Ga_Hf defect near the interface between amorphous HfO₂ and the amorphous InGa₃Zn₂O₈ beneath it (a-HfO₂ side, 1.9 Å from interface 1, site with 6 O nearest neighbors) was studied in hybrid DFT (HSE06) (remark: one site in one model; a metastable level; involves a charge at which the stack's own anions bond to each other; not converged with the cell's size; this method missed its lab check), where its E(+1/0) − EV, with EV of amorphous InGa₃Zn₂O₈ equals 2.19 eV, its E_CBM(a-InGa₃Zn₂O₈) − ε(+1/0) equals 0.67 eV, its E(+1/0) − EV, with EV of amorphous HfO₂ equals 1.64 eV and its E_CBM(a-HfO₂) − ε(+1/0) equals 3.91 eV.
O-site N with added H close to the a-Al₂O₃/a-InGa₃Zn₂O₈ interface (a-InGa₃Zn₂O₈ side of interface 1, d = 0.2 Å) was studied in TASK (remark: one site in one model; a metastable level in HSE06; the glass itself may hold the carrier; the passivant doesn't stay bonded at the defect; includes a wider rearrangement of the stack; an unsure charge correction; the same calculation in HSE06 missed its lab check), where its E(+5/+4) − EV, with EV of amorphous InGa₃Zn₂O₈ equals 0.45 eV.